When Ga₂O₇Si₂ (C2/m, no. 12) is calculated with HSE06+BSE, the n(589 nm) with excitonic effects is 1.876.
We ran HSE06+BSE on ordered Ba₀.₂₅Sr₀.₇₅O (Pm-3m, no. 221) (P = 2 GPa) and found that its n(589 nm) with excitonic effects is 2.020.
We ran HSE06+BSE on FrKI2 (R-3m) (-1.5% biaxial strain in the (0001) plane) and found that its n(589 nm) with excitonic effects is 1.948.
As measured, unstrained Y2O3 (cubic, Ia-3) has a refractive index of 1.93 (at 589 nm). When A-type Y2O3 (P-3m1) (+3.6% shear strain between [0001] and [11-20]) is calculated with HSE06+BSE, the n(589 nm) with excitonic effects is 2.167.
When Cl₂HgO₂PbSn (Cm, no. 8) is calculated with HSE06+BSE, the n(589 nm) with excitonic effects is 2.499.
We ran HSE06+BSE on Mg3ZnO4 (P4/mmm) (-1.5% uniaxial strain along [100]) and found that its n(589 nm) with excitonic effects is 1.939.
When SrGa₂O₄ (strontium gallate) (P2₁/m, no. 11) (cell parameters taken from SrIn₂O₄) is calculated with HSE06+BSE, the n(589 nm) with excitonic effects is 2.109.
When Al₂BiLaO₆ (R3, no. 146) (ε_biax = +3% in the (0001) plane, all other strains zero) is calculated with HSE06+BSE, the n(589 nm) with excitonic effects is 2.366.
When Ruddlesden-Popper barium orthostannate is calculated with G0W0+BSE, the n(589 nm) with excitonic effects is 2.049.
We ran HSE06+BSE on Cl₂Cs₃I (P-3m1, no. 164) and found that its n(589 nm) with excitonic effects is 1.802.
When OSr₂Te (P4/nmm, no. 129) is calculated with G0W0+BSE, the n(589 nm) with excitonic effects is 2.344.
We ran HSE06+BSE on AsN₆PZn₄ (Cm, no. 8) ((010) biaxial strain, ε = -1%) and found that its n(589 nm) with excitonic effects is 2.372.
We ran HSE06+BSE on Ga₂GeMgN₄ (I-42m, no. 121) (cell parameters taken from MgAl₂GeN₄) and found that its n(589 nm) with excitonic effects is 2.292.
When ordered Mg₀.₅Cd₀.₅O (Pmmn, no. 59) (cell parameters taken from MgZnO₂) is calculated with HSE06+BSE, the n(589 nm) with excitonic effects is 2.050.
When Ca₄O₅Zn (I4, no. 79) is calculated with HSE06+BSE, the n(589 nm) with excitonic effects is 2.048.
We ran HSE06+BSE on chalcopyrite magnesium silicon nitride (ε_biax = +3% in the (001) plane, all other strains zero) and found that its n(589 nm) with excitonic effects is 2.189.
When Al₆BGaN₈ (P-4m2, no. 115) ((001) biaxial strain, ε = +1%) is calculated with HSE06+BSE, the n(589 nm) with excitonic effects is 2.250.
When ordered Mg₀.₅Zn₀.₅O (R3m, no. 160) (P = 4 GPa) is calculated with HSE06+BSE, the n(589 nm) with excitonic effects is 1.992.
When Cu2ZnI4 (I-42m) (+1% uniaxial strain along [100]) is calculated with G0W0+BSE, the n(589 nm) with excitonic effects is 2.508.
We ran HSE06+BSE on ilmenite-type zinc metagermanate and found that its n(589 nm) with excitonic effects is 1.992.
We ran HSE06+BSE on FGaS (P3m1, no. 156) and found that its n(589 nm) with excitonic effects is 2.217.
When GaAl3N4 (R-3m) is calculated with HSE06+BSE, the n(589 nm) with excitonic effects is 2.366.
In experiments on CaO (Fm-3m), the refractive index is 1.84 (NaCl type, average over various wavelengths). When CaO (calcium oxide) is calculated with HSE06+BSE, the n(589 nm) with excitonic effects is 2.012.
Experiment gives unstrained SiC (3C, zincblende, F-43m) a refractive index of 2.7 (298 K). When 3C-SiC (F-43m) (+3% biaxial strain in the (111) plane) is calculated with HSE06+BSE, the n(589 nm) with excitonic effects is 2.804.
Measurements on BN (F-43m) find a refractive index of 2.097 (cubic, at 712.5 nm, 300 K). We ran HSE06+BSE on BN (boron nitride) (F-43m, no. 216) and found that its n(589 nm) with excitonic effects is 2.161.
In experiments on ZnS (cubic, F-43m), the refractive index is 2.35 (at 633 nm, bulk). We ran G0W0+BSE on 4H-zinc sulfide (P6₃mc, no. 186) and found that its n(589 nm) with excitonic effects is 2.477.
We ran HSE06+BSE on SnHfSi2O8 (C2/m) and found that its n(589 nm) with excitonic effects is 2.003.
When AlGa₅N₆ (R3, no. 146) is calculated with HSE06+BSE, the n(589 nm) with excitonic effects is 2.338.
We ran HSE06+BSE on La₂LuO₆Sc (P2₁/c, no. 14) and found that its n(589 nm) with excitonic effects is 2.121.
When Al₄GeHfO₁₀ (Amm2, no. 38) (P = 5 GPa) is calculated with HSE06+BSE, the n(589 nm) with excitonic effects is 1.886.
We ran HSE06+BSE on ordered SrGe₀.₅Si₀.₅N₂ (I-4, no. 82) and found that its n(589 nm) with excitonic effects is 2.374.
We ran HSE06+BSE on CsRbK2I4 (P2/m) and found that its n(589 nm) with excitonic effects is 1.920.